{"formula": "hcp Sn", "sg": "P63/mmc", "xc": "HSE06 hybrid DFT", "remark": "doubtful: it includes the strain energy of another functional's geometry", "energy relative to the diamond structure [meV/atom]": 159.4}